Calculated properties

Calculations on a substitutional zinc impurity at the gallium site in trigonal GaSb [P3m1] (1/18 substitution) with PET-OMAD-S (machine-learned potential) yield a substitution energy E_sub of 0.35 eV.
With PET-OMat-S+D3(BJ) (machine-learned potential), we obtain for a two-dimensional crystal of rhombohedral InSe [R3m] (3-layer-thick film) a cleavage energy Ecl of 0.34 J/m^2.
Calculations on a (100)-oriented orthorhombic MoN2W surface [Imm2] (5.7 Å thick) with r2SCAN (remark: doubtful) yield a DOS near EF (about ±0.2 eV) of 0.274 states/eV per atom.
With PBE, we obtain for a (10-10)-oriented hexagonal InO3Sc surface [P63/mmc] (9.0 Å thick) an electron affinity χ of 4.20 eV.
Calculations on a substitutional yttrium impurity at the barium site in hexagonal BaSi2 [P6/mmm] (1/12 substitution) with PBEsol yield a DOS near EF (about ±0.4 eV) of 0.513 states/eV per atom.
With PBE, we obtain for a neutral oxygen-site vacancy (site 3 of 8) in rhombohedral O8S2V [R3] (periodic cell with 33 atoms) a largest host-atom relaxation distance of 1.408 Å.
With PBEsol, we obtain for a (100)-oriented tetragonal AlAsGa2Sb2 surface [I-4m2] (10.7 Å thick) an electron work function of 4.38 eV.
With PBEsol, we obtain for a neutral Ge vacancy (site 1 of 2) in HfZrGe2O8 [I-4] (24-atom cell) a total magnetic moment per cell of 4 μB and a maximum atom-resolved spin moment of 0.589 μB.
With HSEsol, we obtain for a (110)-oriented tetragonal Mg3O4Zn surface [P4/mmm] (10.6 Å thick) a theoretical bandgap energy of 4.05 eV.
With PBEsol, we obtain for orthorhombic CHfN2Ti2 [Imm2] a length of lattice vector a of 3.081 Å, a b of 4.337 Å and a length of lattice vector c of 9.247 Å.
Calculations on a (110)-cut slab of CdMg (~8 Å thick, outermost Cd replaced by Pb) with PBE yield an average nearest-neighbor distance ⟨dNN⟩ of 2.992 Å, a thickness between the outermost atoms of 7.180 Å and a distance from a substituted site to the nearest host atom in the film of 3.024 Å.
With PBEsol, we obtain for neutral antisite phosphorus on the gallium sublattice (site 2 of 3) in monoclinic Al2Ga3P5 [Cm] (30-site supercell, all Δμ = 0 relative to the elemental phases) a formation energy of 2.74 eV.